formula  case  functional  remark  transition-state destabilisation relative to the clean surface, both energies referenced to the gas (positive = less stable) [eV]
the reaction HCOOH* → HCO* + OH* on Mo(321) precovered with 9.0 CO per nm²  1.11 nm² cell  rev-vdW-DF2  this method missed its lab check on clean surfaces' barriers; the layer has a lower arrangement that the search missed; the barrier may be too high, as the path starts above the reactants' lowest state; the layer rearranges into a higher form than its reference, and a lower one may exist; the search may have missed a lower arrangement of the layer  0.66
reaction Ir(EtCp)(cod)* + O* → Ir(cyclo[CCH2CH2CHCHCH2CH2CH])(EtCp)* + OH* on Ir(211) precovered with 7.7 O per nm²  1.82 nm² cell, cod: 1,5-cyclooctadiene  rev-vdW-DF2  this method missed its lab check on clean surfaces' barriers; the clean surface was searched harder than the layer; it binds differently on the clean surface; the clean surface's cell may differ in width  3.76
CH3CH2I* dissociation into CH3CHI* + H* on the Ru(0001) surface at an acac coverage of 2.5 nm⁻²  1.59 nm² cell, acac: acetylacetonate  r2SCAN+rVV10//rev-vdW-DF2  the same calculation in rev-vdW-DF2 missed its lab check on clean surfaces' barriers; the barrier may be too high, as the path starts above the reactants' lowest state; the clean surface's cell may differ in width; the clean surface's value is doubtful  1.83
(CH3)2NNH2* → CH3N(CH2)NH2* + H* step on rhodium(111) carrying 2.5 preadsorbed N,N'-dimethylacetamidinate (Me-amd) ligands per nm²  1.57 nm² cell, Me-amd: N,N'-dimethylacetamidinate  r2SCAN+rVV10//rev-vdW-DF2  the same calculation in rev-vdW-DF2 missed its lab check on clean surfaces' barriers; the slab's lower magnetic state isn't used; the clean surface's cell may differ in width  0.62
reaction SiH* → H* + Si* on Si-terminated Mo3Si(110) precovered with 8.9 C per nm²  slab area 1.35 × 10⁻¹⁴ cm² per cell  RPBE//rev-vdW-DF2  the barrier may be far too high, as the path may not begin at the reactant's lowest pose; the surface itself rearranges; the layer rearranges into a higher form than its reference, and a lower one may exist; may include a further rebuilding of the surface  1.29
the reaction AlH(CH3)2* → Al(CH3)2* + H* on Al/Ni-terminated NiAl(110) precovered with 2.4 acac per nm²  1.64 nm² cell, acac: acetylacetonate  rev-vdW-DF2  this method missed its lab check on clean surfaces' barriers; the clean surface's cell may differ in width  0.14
the reaction Si2Cl6* → SiCl2SiCl3* + Cl* on Ni/Si-terminated NiSi(111) precovered with 1.9 Me-amd per nm²  1.54 nm² cell, Me-amd: N,N'-dimethylacetamidinate  r2SCAN+rVV10//rev-vdW-DF2  the same calculation in rev-vdW-DF2 missed its lab check on clean surfaces' barriers; the search may have missed a lower arrangement of the layer; the clean surface's cell may differ in width  0.06